compound; space group; case; method; remark; result
elementary step CH2CHCH(CH2)O* + O* → CH2CCH(CH2)O* + OH* on Ir(100); -; -; optB88-vdW//rev-vdW-DF2; the same calculation in rev-vdW-DF2 missed its lab check; activation barrier from the separately adsorbed reactants 1.21 eV
the reaction H2O2* → OOH* + H* on Mo(110) precovered with 10.7 O per nm²; -; 1.12 nm² cell; harmonic transition-state theory on rev-vdW-DF2; "this method missed its lab check on clean surfaces' barriers; the layer has a lower arrangement that the search missed; any barrier to entering the layer is left out; only an estimate, as no saddle converged"; log10 of the reaction probability per collision from the gas (300 °C, if the layer doesn't block it) -2.6
distorted-rutile niobium dioxide; I4_1/a; interstitial N; DD-RSH-CAM; this charge state isn't settled; "distance from the N atom to its nearest neighbour, Nb (charge +3) 2.07 Å; distance from the N atom to its nearest neighbour, Nb (charge +1) 2.05 Å; distance from the N atom to its nearest neighbour, Nb (charge -3) 2.06 Å"
Ru_2 on clean rutile TiO2(110); -; lowest form found, unreacted with the surface; HSE06+D3(BJ)//r²SCAN+rVV10; "the same calculation in r2SCAN+rVV10 missed its lab check; the intact adatom is only metastable; depends on the slab's thickness"; "binding energy per atom against isolated adatoms (positive if bound) 0.68 eV; energy to detach one atom as an isolated adatom 1.35 eV"
tantalum mononitride (TaN); P-6m2; free-standing 1.34 nm diameter [0001] nanowire, 38 atoms per repeat, as Ta19N19; RPBE on rescaled r²SCAN geometries; a lower magnetic state may have been missed; density of states at the Fermi level 0.375 states/(eV atom)
S substituting for Ir at the Σ5 (310)[001] symmetric tilt grain boundary in CsCl-type IrAl; -; one solute atom per 0.85 nm²; RPBE; "not checked against measurements; the solute relaxes over 1 Å off that site"; segregation energy from a substitutional site in bulk IrAl (negative if bound) (most stable site) -1.55 eV
silicon-I; -; complex formed by substitutional S and interstitial Ni, in its lowest form at each charge; DD-r²SCAN; -; "lowest principal value of the elastic dipole (positive if it expands the crystal) (charge +2, Fermi level at the valence band top) 1.6 eV; middle principal value of the elastic dipole (positive if it expands the crystal) (charge +2, Fermi level at the valence band top) 3.7 eV; highest principal value of the elastic dipole (positive if it expands the crystal) (charge +2, Fermi level at the valence band top) 7.1 eV"
pristine Al(111); -; "Ge atom (in GeH3; bonded to 3 H, and to Al of the surface) of the adsorbed product of the step GeH4 → GeH3* + H*, coverage 0.91 per nm²"; r²SCAN ΔSCF on r²SCAN+rVV10 geometries; "not checked against measurements; a 3p hole stands in for the 3d one; the product may have lower forms"; "core-level Ge 3d5/2 binding-energy shift (relative to Ge bonded to 4 H in gaseous GeH4, after adding the adsorbate-free surface's work function) -3.65 eV; initial-state part of the Ge 3d5/2 shift (relative to Ge bonded to 4 H in gaseous GeH4, after adding the adsorbate-free surface's work function) -0.62 eV; final-state (screening) part of the Ge 3d5/2 shift (relative to Ge bonded to 4 H in gaseous GeH4, after adding the adsorbate-free surface's work function) -3.03 eV"
short-circuited Ru(0001)/Pca2_1-ZrO2(111)/Ru(0001) heterostructure; -; 6 cation planes thick, hcp Ru strained to fit the film, abrupt single-domain model, polarization counted from cubic fluorite, with 1/2 O removed and 1/2 F added for each outermost cation at its top interface, at the top electrode; r²SCAN+rVV10; "this method missed its lab check; includes any change in the interface's bonding"; "change in the electron barrier on polarization switching (pointing away from the electrode minus toward it) -0.32 eV; effective screening length -0.039 Å"
α-aluminum oxide; R-3c; complex formed by C incorporated on the O sublattice and Hf incorporated on the Al sublattice, charge 0, spin 1/2, about C1 symmetry, nucleus: O with 4 Al at 1.87 to 1.94 Å, 2.83 Å from the atom with the most spin; r²SCAN on HSE06 geometries; in a test radical the isotropic part was over 25% off the all-electron value; "isotropic ¹⁷O hyperfine coupling a -5.63 MHz; axial ¹⁷O hyperfine coupling b (A∥ = a + 2b) -2.17 MHz"
bare RuAl(110); -; ordered monolayer of the thiol C6HF5S (R-SH → RS* + ½ H2, R = pentafluorophenyl); rev-vdW-DF2; "this kind of calculation missed its lab check; r2SCAN+rVV10's magnetism here may be an artefact; at one density or more, a packing with broken molecules is lower, so the layer may not last"; packing density with the lowest energy per molecule (out of 2.66, 3.19 and 3.99) 2.66 molecules/nm²
ZB gallium(III) arsenide; -; complex formed by Se incorporated on the As sublattice and interstitial H, charge 0, C3v symmetry; HSE06 at r²SCAN's lattice; -; bond length H-Ga (at the defect, 64-site cell, one k-point) 1.618 Å
bilayer of GaSe-type Ga2SeTe (Se-Ga-Ga-Te from the bottom) midway between AbbA BaaB and AbbA CbbC stacking; -; sites lettered from the bottom, anions in capitals; rev-vdW-DF2; not checked against measurements; electrostatic potential step (vacuum above minus below) 673.4 mV
wurtzite-type ZnO with cobalt substituted on 16.7% of the cation sites; -; stress-free, one quasi-random Zn40Co8O48 cell, uniform polarization reversal through the layered hexagonal structure; DFT (r2SCAN); "not checked against measurements; a structure has almost no gap, so the k-mesh may be too coarse; an electronic state is unsure"; "switching barrier 122.6 meV per formula unit; energy of the reversed state relative to the start, with the dopants left in place -0.1 meV per formula unit"
(10-10)-oriented GaN whose outermost Ga atoms each carry one NH2 and whose outermost N atoms each carry one H; -; "surface N atom (bonded to 2 H and Ga, and to Ga of the adsorbate; donating 2 H bonds to N; level with the adsorbate-free surface's top heavy atom) beside the adsorbed product of the step N-GaMe2* + NH3 → N-GaMe(NH2)* + CH4 (earlier: GaMe3 binds at N-H and loses Me as CH4), coverage 1.01 per nm²"; HSE06 ΔSCF on r²SCAN+rVV10 geometries; "its lab check passed, but had no case like this; the product may have lower forms"; "core-level N 1s binding energy (from the vacuum level of the adsorbate-free surface, calibrated to one measured line) 402.69 eV; core-level N 1s binding-energy shift (relative to the substrate's own line) 1.50 eV"
amorphous In2O3; -; "O atom (bonded to 4 In; 2.85 Å from the defect) at an O vacancy holding one H (charge +1; as H on metal; the missing O was bonded to 4 In; nearest metals In at 2.0 Å, In at 2.4 Å, In at 2.5 Å, In at 2.6 Å and In at 3.4 Å)"; LAK on r²SCAN geometries; "such values missed their lab check; a learned potential made the glass"; quadrupole coupling C_Q of ¹⁷O -1.47 MHz